Calculated properties

K2CdFeO4 (I-4)
functional: r²SCAN+U
electron density-of-states effective mass: 9.5 m_e
effective DOS N$_c$ (T = 300 K): 7.3e+20 cm^-3
energy separation to the next conduction band of the same spin: 0.01 eV
hole effective mass m$_h$*: 5.9 m_e
hole density-of-states effective mass: 8.4 m_e
effective density of states at the valence band edge at 300 K: 6.1e+20 cm^-3

C16H22O10Pb2 (P-1)
functional: r²SCAN+rVV10
electron density-of-states effective mass: 4.0 m_e
effective DOS N$_c$ (T = 300 K): 2e+20 cm^-3
energy difference between the first and second conduction bands: 0.05 eV
hole density-of-states effective mass: 23 m_e
effective density of states at the valence band edge at 300 K: 2.8e+21 cm^-3
energy separation between the two highest valence bands: 1.04 eV

MgGe(BO$_3$)$_2$ (R$\bar{3}$, rhombohedral)
functional: r2SCAN
electron density-of-states effective mass: 1.4 m_e
effective DOS N$_c$ (T = 300 K): 4.1e+19 cm^-3
energy difference between the first and second conduction bands: 2.30 eV
hole effective mass m$_h$*: 2.3 m_e
hole density-of-states effective mass: 5.4 m_e
effective density of states at the valence band edge at 300 K: 3.2e+20 cm^-3

Ba$_2$PmSbO$_6$ (Fm$\bar{3}$m, cubic)
functional: r2SCAN
electron density-of-states effective mass: 0.40 m_e
effective DOS N$_c$ (T = 300 K): 6.3e+18 cm^-3
energy difference between the first and second conduction bands: 0.25 eV
hole effective mass m$_h$*: 2.4 m_e
hole density-of-states effective mass: 7.8 m_e
effective density of states at the valence band edge at 300 K: 5.5e+20 cm^-3

LiMgCrO$_4$ (Cmcm, orthorhombic)
functional: r²SCAN+U
electron density-of-states effective mass: 9.9 m_e
effective DOS N$_c$ (T = 300 K): 7.8e+20 cm^-3
energy separation to the next conduction band of the same spin: 0.02 eV
hole effective mass m$_h$*: 18 m_e
hole density-of-states effective mass: 14 m_e
effective density of states at the valence band edge at 300 K: 1.3e+21 cm^-3

CsBa2CoO4 (Cmcm)
functional: r²SCAN+U
electron density-of-states effective mass: 14 m_e
effective DOS N$_c$ (T = 300 K): 1.3e+21 cm^-3
energy separation to the next conduction band of the same spin: 0.00 eV
hole effective mass m$_h$*: 5.1 m_e
hole density-of-states effective mass: 7.9 m_e
effective density of states at the valence band edge at 300 K: 5.6e+20 cm^-3

BaCd(SeO$_4$)$_2$ (R$\bar{3}$, rhombohedral)
functional: r2SCAN
electron density-of-states effective mass: 0.48 m_e
effective DOS N$_c$ (T = 300 K): 8.3e+18 cm^-3
energy difference between the first and second conduction bands: 1.64 eV
hole effective mass m$_h$*: 5.4 m_e
hole density-of-states effective mass: 18 m_e
effective density of states at the valence band edge at 300 K: 1.9e+21 cm^-3

K$_2$PbPuBr$_8$ (P2/m, monoclinic)
functional: r²SCAN+rVV10
electron density-of-states effective mass: 13 m_e
effective DOS N$_c$ (T = 300 K): 1.1e+21 cm^-3
energy separation to the next conduction band of the same spin: 0.19 eV
hole effective mass m$_h$*: 3.5 m_e
hole density-of-states effective mass: 5.8 m_e
effective density of states at the valence band edge at 300 K: 3.5e+20 cm^-3

KYZnCl$_6$ (P$\bar{3}$1c, trigonal)
functional: r²SCAN+rVV10
electron density-of-states effective mass: 2.0 m_e
effective DOS N$_c$ (T = 300 K): 7e+19 cm^-3
energy difference between the first and second conduction bands: 0.00 eV
hole effective mass m$_h$*: 9.4 m_e
hole density-of-states effective mass: 15 m_e
effective density of states at the valence band edge at 300 K: 1.5e+21 cm^-3

KReH2Cl8 (P-1)
functional: r²SCAN+rVV10
electron density-of-states effective mass: 6.5 m_e
effective DOS N$_c$ (T = 300 K): 4.2e+20 cm^-3
energy separation to the next conduction band of the same spin: 0.69 eV
hole effective mass m$_h$*: 4.9 m_e
hole density-of-states effective mass: 9.3 m_e
effective density of states at the valence band edge at 300 K: 7.1e+20 cm^-3

La$_2$Fe$_2$O$_3$S$_2$ (I4/mmm, tetragonal)
functional: r2SCAN
electron density-of-states effective mass: 16 m_e
effective DOS N$_c$ (T = 300 K): 1.5e+21 cm^-3
energy separation to the next conduction band of the same spin: 0.56 eV
hole effective mass m$_h$*: 5.5 m_e
hole density-of-states effective mass: 6.9 m_e
effective density of states at the valence band edge at 300 K: 4.5e+20 cm^-3

KAgHfSeS$_2$ (P2$_1$/m, monoclinic)
functional: r2SCAN
electron density-of-states effective mass: 1.5 m_e
effective DOS N$_c$ (T = 300 K): 4.4e+19 cm^-3
energy difference between the first and second conduction bands: 0.30 eV
hole effective mass m$_h$*: 0.76 m_e
hole density-of-states effective mass: 1.4 m_e
effective density of states at the valence band edge at 300 K: 4e+19 cm^-3